According to EAM (force field), TaCu₈ in I4/mmm, No. 139 has a volume of 12.2 Å^3/atom.
At the GGA-PBEsol level, In₃Ga₅N₇Sb in Pm, No. 6 shows a DOS within ~0.4 eV of EF of 0.105 states/eV per atom.
According to PET-OMAD-S+D3(BJ) (machine-learned potential), InGa2TeSe2 in P3m1 has a C44 of 14.65 GPa and a νH of 0.266.
According to GLLB-SC, Sr2Ca2SiGe in Imma (-1.5% biaxial strain in the (001) plane) has an average electron effective mass of 0.41 m_0.
According to r²SCAN, ZrS in P4/nmm, No. 129 (+1.5% (110) biaxial strain) has a strain perpendicular to the (110) plane of -0.477 %.
According to MS-B86bl, Mn₂Pd₄SiGe in Amm2, No. 38 (ferromagnetically ordered) (remark: doubtful: it includes the strain energy of another functional's geometry) has a heat of formation of -0.54 eV per atom.
At the PBEsol+DMFT level, WCo2Al in Fm-3m (on the lattice of TaCo2Al) shows a calculated electronic band gap of 0.00 eV.
At the HSE level, Al₅GaN₅As in P1, No. 1 (-1.2% (001) biaxial strain) shows a calculated electronic band gap of 1.91 eV.
At the optPBE-vdW level, MgSc₂Pb₂ in P4/mbm, No. 127 shows a volume of 25.0 Å^3/atom.
According to GGA-PBEsol, CeSi in Pnma, No. 62 (+1.6% uniaxial strain parallel to [010]) has a DOS within ~0.2 eV of EF of 3.253 states/eV per atom, an electron spin polarization in an energy window around EF of 47.32 %, a maximum local spin moment of 0.453 μ_B, a strain energy Es of 1.675 meV atom⁻¹ and an applied uniaxial stress (σ > 0 for tension) of 1.382 GPa.
According to SG4, Cd₆HgSe₇ in R3m, No. 160 (remark: doubtful: the gap is so narrow that the bands may be crossed or inverted) has a calculated electronic band gap of 0.12 eV.
According to GGA-PBEsol, Mn₂Ni₃Au₃ in Pmmm, No. 47 (remark: doubtful) has an electron spin polarization in an energy window around EF of 32.46 %.